Simulation summary

| Compound | Space group | Functional | Mean atomic volume [Å³ per atom] |
|---|---|---|---|
| Y3Ag2PdSi2Ge | Amm2, No. 38 | GGA-PBEsol | 19.2 |
| TaNb2Mo3 | P2/m, No. 10 | PET-MAD-S 1.6 (machine-learned potential) | 16.8 |